First-principles data

reaction Rh(hfac)(CO)2* → Rh(CO)2* + hfac* on Rh(211) precovered with 5.6 CO per nm², 1.78 nm² cell, hfac: hexafluoroacetylacetonate / harmonic transition-state theory on RPBE//rev-vdW-DF2 (remark: the barrier may be too high, as the path starts above the reactants' lowest state; DFT didn't follow the whole path; may be too fast, as any rise to the separated fragments isn't counted) / log10 of the reactive uptake coefficient at 300 °C, excluding site blocking by the layer -28.7
NH3* dissociation into NH2* + H* on the Ir(211) surface at an acac coverage of 1.6 nm⁻², 1.82 nm² cell, acac: acetylacetonate / harmonic transition-state theory on optB88-vdW//rev-vdW-DF2 (remark: the same calculation in rev-vdW-DF2 missed its lab check on clean surfaces' barriers; the layer has a lower arrangement that the search missed; counts from the reactant's rearranged layer; the search may have missed a lower arrangement of the layer; any barrier to entering the layer is left out) / log10 of the reactive uptake coefficient at 300 °C, excluding site blocking by the layer -0.3
the reaction H2* → 2 H* on Ru(0001) precovered with 5.9 C2H5 per nm², 1.02 nm² cell / harmonic transition-state theory on r²SCAN+rVV10//rev-vdW-DF2 (remark: the same calculation in rev-vdW-DF2 missed its lab check on clean surfaces' barriers; any barrier to entering the layer is left out; no saddle, as the path falls straight to the products) / log10 of the reactive uptake coefficient at 300 °C, excluding site blocking by the layer 0.0
reaction MoHCp(CO)3* → MoCp(CO)3* + H* on Mo(110) precovered with 9.1 NH per nm², slab cell with a surface area of 1.75 nm² / harmonic transition-state theory on r²SCAN+rVV10//rev-vdW-DF2 (remark: the same calculation in rev-vdW-DF2 missed its lab check on clean surfaces' barriers; the layer has a lower arrangement that the search missed; no saddle was found on the path; may be too fast, as any rise to the separated fragments isn't counted) / log10 of the reactive uptake coefficient at 300 °C, excluding site blocking by the layer 0.0
the reaction Ni(Me-amd)2* → Ni(CH3NC(CH3)NCH2)(Me-amd)* + H* on Al/Ni-terminated NiAl(110) precovered with 21.9 Ni per nm², 1.64 nm² cell, Me-amd: N,N'-dimethylacetamidinate / harmonic transition-state theory on r²SCAN+rVV10//rev-vdW-DF2 (remark: the same calculation in rev-vdW-DF2 missed its lab check on clean surfaces' barriers; may include the slab's own magnetism; the program warned about an electronic state; may be too fast, as any rise to the separated fragments isn't counted) / reactive sticking coefficient at 300 °C (log10) 0.0
the reaction SiH2I2* → SiH2I* + I* on Si-terminated tetragonal WSi2(112) precovered with 8.0 Cl per nm², 1.24 nm² cell / harmonic transition-state theory on RPBE//rev-vdW-DF2 (remark: the layer has a lower arrangement that the search missed; the surface itself rearranges; counts from the reactant's rearranged layer; the top may be too high, as its layer is in a higher form than the reactant's; may include a further rebuilding of the surface; no saddle, and the path may rise further) / log10 of the reactive uptake coefficient at 300 °C, excluding site blocking by the layer -40.5
reaction Cu(P(CH3)3)(acac)* → Cu(P(CH3)3)* + acac* on Al-terminated θ-CuAl2(001) precovered with 16.4 H per nm², 1.83 nm² cell, acac: acetylacetonate / harmonic transition-state theory on rev-vdW-DF2 (remark: this method missed its lab check on clean surfaces' barriers; the surface itself rearranges; the layer rearranges into a higher form than its reference, and a lower one may exist; may include a further rebuilding of the surface; may be too fast, as any rise to the separated fragments isn't counted; further bonds break past the saddle) / log10 of the reactive uptake coefficient at 300 °C, excluding site blocking by the layer 0.0
reaction NiCp(NO)* → Ni(cyclo[CCHCHCHCH])(NO)* + H* on Ni/Si-terminated NiSi(111) precovered with 5.2 Cl per nm², slab cell with a surface area of 1.16 nm² / harmonic transition-state theory on optB88-vdW//rev-vdW-DF2 (remark: the same calculation in rev-vdW-DF2 missed its lab check on clean surfaces' barriers; the barrier may be too high, as the path starts above the reactants' lowest state; the layer rearranges into a higher form than its reference, and a lower one may exist; the search may have missed a lower arrangement of the layer; may be too fast, as any rise to the separated fragments isn't counted) / log10 of the reactive uptake coefficient at 300 °C, excluding site blocking by the layer -9.0
Cl transfer to the surface (SiHCl3* → SiHCl2* + Cl*) on the Si-terminated Mo3Si(110) slab with a preadsorbed F layer of 14.8 atoms nm⁻², slab cell with a surface area of 1.35 nm² / harmonic transition-state theory on r²SCAN+rVV10//rev-vdW-DF2 (remark: the same calculation in rev-vdW-DF2 missed its lab check on clean surfaces' barriers; the layer has a lower arrangement that the search missed; the barrier may be too high, as the path starts above the reactants' lowest state; the surface itself rearranges; counts from the reactant's rearranged layer; the top may be too high, as its layer is in a higher form than the reactant's; may include a further rebuilding of the surface; a lower path may have been missed) / log10 of the reactive uptake coefficient at 300 °C, excluding site blocking by the layer -31.4
the reaction TaF5* → TaF4* + F* on Si-terminated TaSi2(10-12) precovered with 17.7 Ta per nm², 1.53 nm² cell / harmonic transition-state theory on optB88-vdW//rev-vdW-DF2 (remark: the same calculation in rev-vdW-DF2 missed its lab check on clean surfaces' barriers; the layer has a lower arrangement that the search missed; the surface itself rearranges; a lower path, on which other bonds change too, may exist; may be too fast, as any rise to the separated fragments isn't counted) / reactive sticking coefficient at 300 °C (log10) 0.0
Cl transfer to the surface (Nb(CH3)3Cl2* → Nb(CH3)3Cl* + Cl*) on the Si-terminated NbSi2(10-12) slab with a preadsorbed H layer of 9.8 atoms nm⁻², slab cell with a surface area of 1.53 nm² / harmonic transition-state theory on optB88-vdW//rev-vdW-DF2 (remark: the same calculation in rev-vdW-DF2 missed its lab check on clean surfaces' barriers; the saddle has no imaginary mode on a rigid slab; the surface itself rearranges; the layer rearranges into a higher form than its reference, and a lower one may exist; may be too fast, as any rise to the separated fragments isn't counted) / log10 of the reactive uptake coefficient at 300 °C, excluding site blocking by the layer -4.5
reaction AlI3* → AlI2* + I* on Al-terminated γ-TiAl(110) precovered with 17.5 F per nm², slab cell with a surface area of 1.37 nm² / harmonic transition-state theory on r²SCAN+rVV10//rev-vdW-DF2 (remark: the same calculation in rev-vdW-DF2 missed its lab check on clean surfaces' barriers; the layer has a lower arrangement that the search missed; the surface itself rearranges; the layer rearranges into a lower form than its reference; the search may have missed a lower arrangement of the layer; may include a further rebuilding of the surface; the path may rise further; any barrier to entering the layer is left out; only an estimate, as no saddle converged; the slab's lower magnetic state isn't used; may be too fast, as any rise to the separated fragments isn't counted) / log10 of the reactive uptake coefficient at 300 °C, excluding site blocking by the layer 0.0